LaSbS2F2 (Pmn21), +1.5% biaxial strain in the (001) plane
functional: PET-OMAD-S (machine-learned potential)
total energy per atom referenced to zero strain: 4.108 meV/atom
⟨σ∥⟩ (tension positive): 1.633 GPa

AlGa3NAs3 (Pm), biaxial ε∥ = +1%, (001) plane
functional: optB86b-vdW
total energy per atom referenced to zero strain: 1.933 meV/atom
⟨σ∥⟩ (tension positive): 1.645 GPa